Ba2Si [P31m], Bi_Si defect (3-fold site), site fraction 1/9 by LDA (remark: doubtful: it includes the strain energy of another functional's geometry) → substitutional energy -1.4 eV
γ-MoC [P-6m2], Ta_Mo defect, site fraction 1/18 by HSE06 (remark: doubtful: it includes the strain energy of another functional's geometry) → substitutional energy -0.2 eV
ordered InP0.75Sb0.25 [P1], Se_Sb defect (site 1 of 2), site fraction 1/4 by r2SCAN (remark: doubtful) → substitutional energy -0.5 eV
ordered In0.5Al0.5P0.25Sb0.75 [P1], Ge_Sb defect (site 2 of 3), site fraction 1/12 by LDA (remark: doubtful: it includes the strain energy of another functional's geometry) → substitutional energy 0.7 eV
ScSbSe3, Cd substituting for Sb in a sheet, 1 in 4 by HSE06 (remark: doubtful: it includes the strain energy of another functional's geometry) → substitutional energy 0.0 eV
ordered Sn1.5Si2.5GeC3 [P1], B_C defect (site 4 of 6), site fraction 1/12 by HSE06 (remark: doubtful) → substitutional energy -0.8 eV
RuAl2 [I4/mmm], Pd_Al defect, site fraction 1/18 by PBEsol (remark: doubtful) → substitutional energy 0.6 eV
CuMoO4-III, Sb_Cu defect, site fraction 1/4 by r2SCAN+D3(BJ)-ATM (remark: not the ground state; doubtful: it includes the strain energy of another functional's geometry) → substitutional energy -1.1 eV
Sc2HfIn [P4/mmm], Zr_Sc defect, site fraction 1/16 by HSE06 → substitutional energy 0.2 eV
Sn4SbP2 [R-3m], In_Sn defect (6-fold site), site fraction 1/16 by rev-vdW-DF2 (remark: doubtful: it includes the strain energy of another functional's geometry) → substitutional energy -0.1 eV
Sr3Cu2O5 [Immm], N substituting for O (site 2 of 3), 1 in 25 by PBEsol → substitutional energy 4.6 eV
HgZn6Te7 [P1], As_Te defect (site 1 of 7), site fraction 1/14 by optB88-vdW (remark: doubtful: it includes the strain energy of another functional's geometry) → substitutional energy 0.9 eV
Sr2Au4InSn3 [C222], Pt_Au defect (site 2 of 3), site fraction 1/12 by PBEsol → substitutional energy -0.4 eV
VW2B2 [P4/mbm], Sn substituting for V, 1 in 6 by LDA (remark: doubtful: it includes the strain energy of another functional's geometry) → substitutional energy 4.4 eV
YSb4Te7 [P-3m1], Mn_Sb defect (6-fold site), site fraction 1/12 by PET-OMat-S (machine-learned potential) (remark: doubtful: it includes the strain energy of another functional's geometry) → substitutional energy -0.1 eV
NiVO4 [Imma], Mo_V defect, site fraction 1/6 by r2SCAN → substitutional energy 0.7 eV
In5AlSb6 [P3m1], Te substituting for Sb (site 4 of 6), 1 in 18 by PBEsol (remark: doubtful) → substitutional energy 0.1 eV
TiAgCu4 [F-43m], Au substituting for Cu, 1 in 16 by PBEsol → substitutional energy 0.0 eV
ordered In0.25Ga0.75As [P3m1], Si_In defect, site fraction 1/4 by r2SCAN (remark: doubtful) → substitutional energy 1.2 eV
Ca2Pt3CuGa4 [P-4m2], Au_Cu defect, site fraction 1/4 by r2SCAN → substitutional energy -0.5 eV
Sr2NiZn3Ga4 [C222], Pb_Ga defect (site 1 of 3), site fraction 1/12 by r2SCAN → substitutional energy 0.5 eV
TaWSe2Te2 [P3m1], As_Se defect (site 2 of 4), site fraction 1/12 by MACE-MPA-0 (machine-learned potential) (remark: doubtful: it includes the strain energy of another functional's geometry) → substitutional energy 1.3 eV
B2 NiAl [Pm-3m], Hf_Ni defect, site fraction 1/16 by PBEsol → substitutional energy 3.0 eV
zincblende CdSe, Pt_Cd defect, site fraction 1/16 by mBEEF (remark: doubtful: it includes the strain energy of another functional's geometry) → substitutional energy 3.1 eV